DFT results

HSE06 on r2SCAN geometries predicts that an O atom (bonded to 2 In and 1 Ga; 3.99 Å from the defect) at an O vacancy holding two H (charge +2; as one H on metal and a hydroxyl; the missing O was bonded to 1 Ga and 2 Zn; nearest metals Ga at 1.8 Å, Zn at 2.5 Å, Zn at 2.8 Å, In at 3.1 Å and Ga at 3.7 Å) in amorphous InGaZnO4 of low density (4.75 g/cm³) (remark: such values missed their lab check; a learned potential made the glass) has an electric quadrupole coupling constant C_Q of the O-17 nucleus of 4.74 MHz. transition-state theory on ωB97M-V//r2SCAN+rVV10 gives the reaction C4H10O3P* + H* → C4H10 + HO3P* at a full inhibitor layer of butylphosphonic acid (bound by BuPO3H2 + OH* → PC4H10O3* + H2O; 3.4 per nm²) on amorphous SiO2 with 4.1 OH per nm² (1.45 nm² cell) (remark: r2SCAN+rVV10 missed its lab check on layers' densities and losses; one patch of a glass that a learned potential made; the slab has a lower form; with estimated vibrations) a log10 of the forward rate constant in s⁻¹ at 250 °C of -20.2.